Calculated properties

amorphous Si₃N₄ with 4.3 NH₂ and 4.3 NH per 100 Å² of surface, reaction N-H* + Ru(EtCp)(dmpd) → N-Ru(dmpd)* + EtCpH (Ru(EtCp)(dmpd) = (2,4-dimethylpentadienyl)(ethylcyclopentadienyl)ruthenium), 1.16 nm² cell | r2SCAN+rVV10 (remark: its edge-sharing tetrahedra may be unusually reactive; one patch of a glass that a learned potential made; the slab has a lower form) | r(Ru–N) for the bond formed, product structure 1.92 Å